SrInP [P4/nmm, #129]
functional: PET-MAD-S 1.6 (machine-learned potential)
Hill-averaged shear modulus G_H: 24.70 GPa
E_VRH: 60.99 GPa
C11: 67.22 GPa
C12: 37.70 GPa
C13: 11.67 GPa
C33: 88.16 GPa

CdPbP2 [I-42d, #122]
functional: optB88-vdW
Hill-averaged shear modulus G_H: 22.93 GPa
E_VRH: 59.66 GPa
C11: 69.09 GPa
C12: 40.96 GPa
C13: 40.16 GPa
C33: 69.51 GPa

La2PtNiZn4 [Amm2, #38]
functional: PET-OMat-S (machine-learned potential)
Hill-averaged shear modulus G_H: 21.88 GPa
E_VRH: 59.42 GPa
VRH Poisson's ratio: 0.358
longitudinal acoustic velocity (polycrystalline average): 3.445 km/s
polycrystalline transverse sound velocity: 1.620 km/s
Debye temperature Θ_D from the average sound velocity: 200.9 K

ScHf2Rh4Zn [R-3m]
functional: MACE-MPA-0 (machine-learned potential)
remark: doubtful: the cell is unstable against strain in DFT
Hill-averaged shear modulus G_H: 41.61 GPa
E_VRH: 115.3 GPa
C11: 249.1 GPa
C12: 138.8 GPa
C13: 113.5 GPa
C33: 279.8 GPa